Calculated properties

DFT-r2SCAN run on amorphous InGaZnO4, Zn atom (bonded to 4 O at 1.94 to 2.00 Å), defect-free, quenched sample 8 (remark: such values missed their lab check; a learned potential made the glass) finished: quadrupole coupling C_Q of ⁶⁷Zn = 16.9 MHz, field-gradient asymmetry η = 0.85